1. epitaxial two-monolayer Ni film constrained to the in-plane lattice of its Cu(111) substrate: DFT-PBEsol (remark: the added element's arrangement is assumed) εd − EF of surface-layer Ni -1.44 eV